DFT results

1. C14H16CoN6O4S2 [P-1]: r2SCAN+rVV10 average Co Bader charge 1.44 e, average C Bader charge 0.45 e, average O Bader charge -1.25 e, average N Bader charge -1.35 e, average H Bader charge 0.32 e, average S Bader charge 0.12 e
2. HfPtZn2 [F-43m]: DFT (r2SCAN) imaginary dielectric function ε2 (interband only) at 3 eV 12, imaginary dielectric function ε2 (interband only) at 5 eV 12
3. Fe5Co3 [Immm]: DFT (r2SCAN) total magnetic moment per atom 2.45 μB/atom
4. Hf2TiTe4 [C2/m]: r2SCAN+rVV10 average Bader volume per Hf atom 15.6 Å^3, average Bader volume per Ti atom 12.5 Å^3, average Bader volume per Te atom 34.4 Å^3